Crystal	Case	Theory	Remark	Result
NaMgAs(001)/HfS<sub>2</sub>(0001)	-	r²SCAN+rVV10 with HSE06 band edges	-	band offset VBM(NaMgAs) − VBM(HfS<sub>2</sub>) 1.44 eV; band offset CBM(NaMgAs) − CBM(HfS<sub>2</sub>) 1.35 eV
MgTe<sub>2</sub>(110)/ScAlO<sub>3</sub>(100)	-	r²SCAN+rVV10 with HSE06 band edges	-	band offset VBM(MgTe<sub>2</sub>) − VBM(ScAlO<sub>3</sub>) 3.81 eV; band offset CBM(MgTe<sub>2</sub>) − CBM(ScAlO<sub>3</sub>) -0.98 eV
4H-SiC channel with a Sc<sub>0.7</sub>Ga<sub>0.3</sub>O<sub>1.5</sub> dielectric	-	r²SCAN with hybrid band edges	a learned potential made the glass; this method failed a lab check: barrier for electrons	conduction-edge offset (barrier for electrons) 0.462 eV
O incorporated on As or P sites at the In<sub>0.5</sub>Ga<sub>0.5</sub>As/InP(001) heterojunction interface	1.43×10¹⁴ per cm²	r²SCAN	-	energy change on moving the impurity from the main interface site to the P site in the bulk of InP 0.03 eV; substitutional impurity energy on the phosphorus site in the sixth atomic plane of InP, referenced to the principal interface site 0.02 eV; relative energy for P-site substitution in the fourth InP atomic layer (main interface site = 0) 0.02 eV; energy at the P site in the second atomic layer of InP relative to the main interface site 0.00 eV; energy with respect to the main interfacial site when replacing arsenic in the first atomic layer of In<sub>0.5</sub>Ga<sub>0.5</sub>As 0.14 eV; energy change on moving the impurity from the main interface site to the As site in the bulk of In<sub>0.5</sub>Ga<sub>0.5</sub>As 0.25 eV
ZrO<sub>2</sub> covered by crystalline MgW	-	r²SCAN with HSE06 band edges	a learned potential made the glass; doubtful	Schottky barrier height for holes 4.284 eV
GaN channel with a Si<sub>0.9</sub>Nb<sub>0.1</sub>O<sub>2.05</sub> dielectric	-	r²SCAN	a learned potential made the glass	insulator density 2.377 g/cm³; optical permittivity of the dielectric 2.250
WSi<sub>2</sub>N<sub>4</sub>/W<sub>0.25</sub>Mo<sub>0.75</sub>Te<sub>2</sub> vdW heterojunction	-	HSE06 with r²SCAN's spin-orbit shift	-	theoretical band gap of W0.25Mo0.75Te2 1.328 eV; theoretical band gap of WSi<sub>2</sub>N<sub>4</sub> 2.730 eV
F-43m ZnTe(110) on P-4m2 InGaSb2(100) [zincblende (110)], fit 3	-	r²SCAN+rVV10 with HSE06 band edges	this method missed its lab check	band offset VBM(ZnTe) − VBM(InGaSb<sub>2</sub>) -0.78 eV; band offset CBM(ZnTe) − CBM(InGaSb<sub>2</sub>) 1.14 eV